[r²SCAN+U] Mg3W2O10 (Pbcn): modulus of rigidity = 58 GPa, Young's modulus of elasticity = 153 GPa
[r²SCAN+rVV10] Rb2CoSe2 (Ibam): modulus of rigidity = 9 GPa, Young's modulus of elasticity = 24 GPa
[DFT (r2SCAN)] ThPt3 intermetallic (No. 63): modulus of rigidity = 32 GPa, Young's modulus of elasticity = 91 GPa
[DFT (r2SCAN)] GdAg8Ga7O8S8 (P1): modulus of rigidity = 11 GPa, Young's modulus of elasticity = 32 GPa